Q: What does HSE06 ΔSCF on r²SCAN+rVV10 geometries give for a surface N atom (bonded to 2 Si, and to Hf of the adsorbate; 1.4 Å below the adsorbate-free surface's top heavy atom) beside the adsorbed product of the step N-H* + Hf(OMe)4 → N-Hf(OMe)3* + MeOH on NH2- and NH-covered beta-phase Si3N4(0001) (6.0 and 6.0 per nm², respectively) (surface coverage 0.67 nm⁻²) (remark: its lab check passed, but had no case like this; the product may have lower forms)?
A: The N 1s core ionization energy (relative to the vacuum level of the surface with no adsorbate, calibrated using one experimental peak) is 399.58 eV and the ΔE_B(N 1s) relative to the substrate line is -0.86 eV.

Q: What does PBEsol ΔSCF on r²SCAN+rVV10 geometries give for an N atom (in C12H29HfN3; bonded to 2 C and Hf; N-C 1.38 to 1.46 Å, N-Hf 2.10 Å) of the adsorbed product of the step O-Hf(NEt2)3* + H → O-Hf(NEt2)2(NEtCHMe)* + H2 (earlier: Hf(NEt2)4 binds at O-H and loses NEt2 as HNEt2) on (101)-oriented α-cristobalite SiO2 with a single-silanol surface concentration of 4.9 × 10¹⁴ cm⁻² (surface coverage 0.61 nm⁻²) (remark: its lab check passed, but had no case like this; the product may have lower forms)?
A: The N 1s core ionization energy (relative to the vacuum level of the surface with no adsorbate, calibrated using one experimental peak) is 403.56 eV.